Computed values

| Formula | Space group | Method | ∂E<sub>g</sub>/∂p [meV/GPa] | Theoretical band gap volume deformation potential [eV] | Theoretical direct band gap deformation potential ∂E<sub>g</sub>,dir/∂ln V [eV] | Bulk modulus of elasticity [GPa] |
|---|---|---|---|---|---|---|
| C7H14Br2O3 | Pmn21 | r2SCAN+rVV10 | 10.5 | -0.10 | -0.87 | 9.9 |